Formula  Space group  Case  Theory  Remark  Result
VSe2  P-6m2  sheet, 3 layers  r2SCAN+D3(BJ)  doubtful  electron affinity χ 5.4 eV
Cu<sub>3</sub>Sn  Pm-3m  (111) surface, 11.0 Å thin film  r2SCAN  -  E<sub>surf</sub> 0.8 J m-2